First-principles data

Task: estimate the r2SCAN+rVV10 result for the reaction Ru(EtCp)2 → C14H17Ru* + H* (by C-H scission; Ru(EtCp)2 = bis(ethylcyclopentadienyl)ruthenium) at a full inhibitor layer of (dimethylamino)trimethylsilane (bound by SiMe3(NMe2) → SiC5H14N* + ½ H2; 1.9 per nm²) on bare ruthenium(0001) (1.57 nm² cell) (remark: the inhibitors move aside, over an unknown barrier).
Answer: transition-state C–H distance (reacting atoms) 1.51 Å, transition-state H–Ru distance (reacting atoms) 1.71 Å and transition-state C–Ru distance (reacting atoms) 2.16 Å

Task: estimate the r2SCAN+rVV10 result for the reaction AlMe3 → C3H8Al* + H* (by C-H scission; AlMe3 = trimethylaluminium) at a full inhibitor layer of acetic acid (bound by AcOH → C2H3O2* + ½ H2; 7.4 per nm²) on bare W(110) (1.48 nm² cell) (remark: the inhibitors move aside, over an unknown barrier).
Answer: transition-state C–H distance (reacting atoms) 1.74 Å, transition-state H–W distance (reacting atoms) 1.82 Å and transition-state C–W distance (reacting atoms) 2.25 Å